Computed values

| crystal | symmetry | theory | remark | alloy formation enthalpy from the C2/m parent compounds YScAg4 and YScHg4 [meV/atom] |
|---|---|---|---|---|
| Hg3AgScY | P1 | PBEsol | doubtful: the cell and its end members may not have kept one structure | 2.985 |